Computed values

Compound; Symmetry; System; Functional; Remark; Maximum zone-center phonon frequency (no LO-TO splitting) [cm-1]
Hf1 S2 Te2 Zr1; P-3m1, No. 164; -; vdW-DF; without LO-TO splitting; 294
chalcopyrite ZnSnP2; I-42d; -0.8% uniaxial strain along [001]; hybrid DFT (HSE06); without LO-TO splitting; 362